DFT results

Q: What does optB88-vdW give for the Sb_O defect in AgNCO (P21/m, #11) (1 in 8)?
A: The total spin moment per cell is 0.999 μ_B.

Q: What does r²SCAN give for the V_In× defect (site 2 of 7) in In7NAs6 (R3m, #160) (42-atom cell) (remark: doubtful: the moment doesn't fit the electron count, so bands are partly filled on this k-mesh)?
A: The total spin moment per cell is 2.75 μ_B and the max. atomic spin moment m_s is 0.712 μ_B.

Task: estimate the r²SCAN result for the Li_Zn defect in ZnMn3O7 (R-3, #148) (1 in 4) (remark: not the ground state).
Answer: total spin moment per cell 35 μ_B and max. atomic spin moment m_s 2.638 μ_B

Q: What does HSE06 give for a neutral N interstitial in Fe2GaSi (P4/mmm) (32-atom cell) (remark: doubtful)?
A: The total spin moment per cell is 0.018 μ_B.

Task: estimate the PBEsol result for the As_O defect (site 1 of 3) in tantala (Pmmn, #59) (5% As).
Answer: total spin moment per cell 1 μ_B and max. atomic spin moment m_s 0.416 μ_B

Q: What does r2SCAN+D3(BJ) give for the V_As× defect (site 1 of 4) in Ga7AlP4As4 (R3m, #160) (48-atom cell) (remark: doubtful)?
A: The total spin moment per cell is 1 μ_B and the max. atomic spin moment m_s is 0.104 μ_B.

Q: What does N12 give for the N_C defect in TiSiC2 (P-4m2, #115) (1 in 16) (remark: doubtful)?
A: The total spin moment per cell is 0.247 μ_B and the max. atomic spin moment m_s is 0.030 μ_B.

Q: What does r2SCAN+rVV10 give for the V_Sb× defect in In3AlP2Sb2 (Fmm2, #42) (32-atom cell)?
A: The total spin moment per cell is 1 μ_B and the max. atomic spin moment m_s is 0.160 μ_B.

Q: What does r²SCAN give for the Rh_S× defect in NaRhS2 (R-3m, #166) (28-atom cell)?
A: The total spin moment per cell is 1 μ_B and the max. atomic spin moment m_s is 0.657 μ_B.

Task: estimate the AK13 result for Pt substituting for Ga in wolframite-type GaTaO4 (P2/c) (25% Pt).
Answer: total spin moment per cell 1.001 μ_B and max. atomic spin moment m_s 0.607 μ_B

Q: What does LDA give for a neutral Mo-on-Te antisite (site 2 of 4) in MoTe2 (P-6m2) (48-atom cell) (remark: doubtful)?
A: The total spin moment per cell is 0.000 μ_B and the max. atomic spin moment m_s is 0.000 μ_B.

Q: What does r2SCAN+D3(BJ) give for the V_Cd× defect (site 1 of 2) in cadmium(II) oxide (P63mc, #186) (32-atom cell) (remark: doubtful: the moment doesn't fit the electron count, so bands are partly filled on this k-mesh)?
A: The total spin moment per cell is 1.749 μ_B and the max. atomic spin moment m_s is 0.467 μ_B.

Task: estimate the HSE06 result for the Co_Ga defect (4-fold site) in Ca2Ga2O5 (Ima2, #46) (25% Co).
Answer: total spin moment per cell 4 μ_B and max. atomic spin moment m_s 2.958 μ_B

Q: What does r²SCAN give for the C_S defect (site 4 of 5) in zinc sulphide (Cm, #8) (1 in 20) (remark: doubtful: the moment doesn't fit the electron count, so bands are partly filled on this k-mesh)?
A: The total spin moment per cell is 1.778 μ_B and the max. atomic spin moment m_s is 0.766 μ_B.

Q: What does HLE16 give for W substituting for Ba in Ba2LaRuO6 (R-3) (1 in 8) (remark: not the ground state)?
A: The total spin moment per cell is 8.002 μ_B and the max. atomic spin moment m_s is 1.599 μ_B.

Q: What does LDA give for the Cl_O defect in Cs2TeO2F4 (C2/m, #12) (1 in 8)?
A: The total spin moment per cell is 1 μ_B and the max. atomic spin moment m_s is 0.220 μ_B.

Q: What does rVV10 give for Bi2CN17 (P1, #1) (far pair)?
A: The total spin moment per cell is 2 μ_B, the max. atomic spin moment m_s is 0.219 μ_B and the pairwise interaction energy ΔE_int (positive = repulsive) is -0.017 eV.

Task: estimate the mBJ result for a neutral Pd vacancy in CaPdO3 (P6322) (30-atom cell).
Answer: total spin moment per cell 4 μ_B and max. atomic spin moment m_s 0.615 μ_B

Q: What does vdW-DF give for a vanadium atom occupying a strontium lattice site in antiferrodistortive STO (1 in 8)?
A: The total spin moment per cell is 3 μ_B.

Q: What does PBEsol give for the Pb_Ga defect in gallium niobate (C2/m, #12) (1 in 6)?
A: The total spin moment per cell is 1 μ_B and the max. atomic spin moment m_s is 0.175 μ_B.

Task: estimate the MS-B86bl result for the Pd_Ca defect in cubic calcium metasilicate perovskite (12.5% Pd).
Answer: total spin moment per cell 2 μ_B and max. atomic spin moment m_s 1.329 μ_B

Task: estimate the AM05 result for Sn substituting for As in CsZnAs (C2/m) (1 in 12) (remark: doubtful).
Answer: total spin moment per cell 0.332 μ_B and max. atomic spin moment m_s 0.167 μ_B

Task: estimate the r2SCAN+D3(BJ) result for a neutral As interstitial in In6PAs2Sb3 (Cm) (24-atom cell).
Answer: total spin moment per cell 1 μ_B and max. atomic spin moment m_s 0.283 μ_B

Q: What does PBEsol give for a neutral Se vacancy (site 1 of 4) in NaCr5Se8 (C2/m) (28-atom cell) (remark: doubtful: it relaxed to a cell whose proportions differ from the given one's by over 8%)?
A: The total spin moment per cell is 31.98 μ_B and the max. atomic spin moment m_s is 3.206 μ_B.